Simulation summary

compound; space group; system; functional; remark; result
zinc-blende boron monophosphide; F4̄3m, cubic; sodium dopant on a boron site; HSE06 hybrid DFT; not converged with the cell's size; "ZPL position for hole capture by a center of charge -1 1.34 eV; relaxation energy for hole capture in charge state -1 0.21 eV; average phonon energy for hole capture in charge state -1 55 meV; lower-bound estimate of the Huang–Rhys parameter S for hole trapping in charge state -1 3.7; classical energy barrier for hole capture by multiphonon emission at charge -1 1.57 eV; luminescence peak if a centre of charge -1 captures a hole radiatively 1.14 eV"
bromellite (beryllium monoxide); -; nitrogen dopant on an oxygen site; r²SCAN with HSE06 band edges; this method missed its lab check on levels; "ZPL of the conduction-band-to-defect transition (initial charge state 0) 6.72 eV; lattice relaxation energy for electron capture by the 0 charge state 1.47 eV; mean phonon energy of the q → q − 1 electron-capture transition with q = 0 108 meV; lower bound to the Huang-Rhys S factor for electron capture at a centre in charge state 0 13.6; classical barrier for nonradiative electron capture in the 0 charge state 4.72 eV; FWHM at 300 K of the luminescence from electron capture by a centre of charge 0 0.95 eV"
β-Si3N4; P63/m; Ta on Si's site; r²SCAN with HSE06 band edges; this method missed its lab check on levels; "ZPL position for hole capture by a center of charge 0 3.19 eV; relaxation energy for hole capture in charge state 0 0.81 eV; average phonon energy for hole capture in charge state 0 100 meV; lower-bound estimate of the Huang–Rhys parameter S for hole trapping in charge state 0 8.0; classical energy barrier for hole capture by multiphonon emission at charge 0 1.76 eV; photoluminescence linewidth at 300 K for recombination of a valence-band hole with the defect in charge state 0 0.68 eV"
alpha-gallium sesquioxide; R3̄c, rhombohedral; magnesium dopant on a gallium site; DD-RSH-CAM; "a charge may not be stable; this method missed its lab check on levels"; "ZPL of the conduction-band-to-defect transition (initial charge state 0) 4.15 eV; lattice relaxation energy for electron capture by the 0 charge state 1.63 eV; mean phonon energy of the q → q − 1 electron-capture transition with q = 0 53 meV; lower bound to the Huang-Rhys S factor for electron capture at a centre in charge state 0 30.9; classical barrier for nonradiative electron capture in the 0 charge state 0.97 eV; PL band maximum ħω_max for radiative capture of a CBM electron in charge state 0 2.51 eV"
ferroelectric orthorhombic hafnium(IV) oxide; -; nitrogen dopant on an oxygen site, at the 4a Wyckoff position with 3 Hf + 1 O neighbours, average distance 2.21 Å; r²SCAN with HSE06 band edges; this method missed its lab check on levels; "ZPL of the conduction-band-to-defect transition (initial charge state 0) 3.76 eV; lattice relaxation energy for electron capture by the 0 charge state 1.08 eV; mean phonon energy of the q → q − 1 electron-capture transition with q = 0 52 meV; lower bound to the Huang-Rhys S factor for electron capture at a centre in charge state 0 20.9; classical barrier for nonradiative electron capture in the 0 charge state 1.67 eV; FWHM at 300 K of the luminescence from electron capture by a centre of charge 0 0.64 eV"
4H-SiC; P63mc; interstitial Al; r²SCAN with HSE06 band edges; a lower state may be missing; "ZPL position for hole capture by a center of charge +1 2.30 eV; relaxation energy for hole capture in charge state +1 0.75 eV; average phonon energy for hole capture in charge state +1 51 meV; lower-bound estimate of the Huang–Rhys parameter S for hole trapping in charge state +1 14.8; classical energy barrier for hole capture by multiphonon emission at charge +1 0.80 eV; photoluminescence linewidth at 300 K for recombination of a valence-band hole with the defect in charge state +1 0.53 eV"
cubic yttrium sesquioxide; Ia3̄, cubic; boron dopant on an yttrium site, site 8a, first coordination shell 6 × O, average site–O distance 2.28 Å; r²SCAN with HSE06 band edges + a polaron self-interaction correction; -; "ZPL of the conduction-band-to-defect transition (initial charge state +1) 4.28 eV; lattice relaxation energy for electron capture by the +1 charge state 1.12 eV; mean phonon energy of the q → q − 1 electron-capture transition with q = +1 49 meV; lower bound to the Huang-Rhys S factor for electron capture at a centre in charge state +1 22.7; classical barrier for nonradiative electron capture in the +1 charge state 2.23 eV; FWHM at 300 K of the luminescence from electron capture by a centre of charge +1 0.64 eV"
zinc-blende Ge₀.₅Si₀.₅; -; gadolinium dopant on a silicon site; r²SCAN with HSE06 band edges; "not converged with the cell's size; a charge may not be stable; this method missed its lab check on levels"; "ZPL of the conduction-band-to-defect transition (initial charge state 0) 0.59 eV; lattice relaxation energy for electron capture by the 0 charge state 0.25 eV; mean phonon energy of the q → q − 1 electron-capture transition with q = 0 18 meV; lower bound to the Huang-Rhys S factor for electron capture at a centre in charge state 0 13.8; classical barrier for nonradiative electron capture in the 0 charge state 0.12 eV; FWHM at 300 K of the luminescence from electron capture by a centre of charge 0 0.27 eV"
ordered Sc₀.₁₂₅Al₀.₈₇₅N; Cm, monoclinic; lanthanum dopant on an aluminum site, atomically ordered alloy, substitution at the 2a Wyckoff site, 4 neighbouring N atoms, average site–N distance 1.91 Å; HSE06 hybrid DFT; -; "ZPL of the conduction-band-to-defect transition (initial charge state +1) 4.83 eV; lattice relaxation energy for electron capture by the +1 charge state 0.71 eV; mean phonon energy of the q → q − 1 electron-capture transition with q = +1 70 meV; lower bound to the Huang-Rhys S factor for electron capture at a centre in charge state +1 10.1; classical barrier for nonradiative electron capture in the +1 charge state 5.92 eV; PL band maximum ħω_max for radiative capture of a CBM electron in charge state +1 4.11 eV"
cubic boron monoarsenide; -; titanium interstitial; HSE06 hybrid DFT; "a lower state may be missing; a charge may not be stable; this method missed its lab check on levels"; "ZPL of the conduction-band-to-defect transition (initial charge state +2) 1.57 eV; lattice relaxation energy for electron capture by the +2 charge state 0.06 eV; PL band maximum ħω_max for radiative capture of a CBM electron in charge state +2 1.51 eV; FWHM at 300 K of the luminescence from electron capture by a centre of charge +2 0.13 eV"
bixbyite In2O3; Ia-3; vanadium (V, which isn't a vacancy) on In's site, on the 24d site with 6 O neighbours at a mean 2.19 Å; HSE06 hybrid DFT; this method missed its lab check on levels; "ZPL position for hole capture by a center of charge +1 1.55 eV; relaxation energy for hole capture in charge state +1 1.03 eV; average phonon energy for hole capture in charge state +1 66 meV; lower-bound estimate of the Huang–Rhys parameter S for hole trapping in charge state +1 15.6; classical energy barrier for hole capture by multiphonon emission at charge +1 0.07 eV"
ZB indium monophosphide; -; gold dopant on an indium site; DD-RSH-CAM; may be too deep; "ZPL position for hole capture by a center of charge -2 0.92 eV; relaxation energy for hole capture in charge state -2 0.13 eV; average phonon energy for hole capture in charge state -2 24 meV; lower-bound estimate of the Huang–Rhys parameter S for hole trapping in charge state -2 5.5; classical energy barrier for hole capture by multiphonon emission at charge -2 1.17 eV; luminescence peak if a centre of charge -2 captures a hole radiatively 0.79 eV"